Simulation summary

orthorhombic HgMg3TeSe3 (Imm2, orthorhombic) / PET-OMat-S (machine-learned potential) / bulk elastic modulus: 41 GPa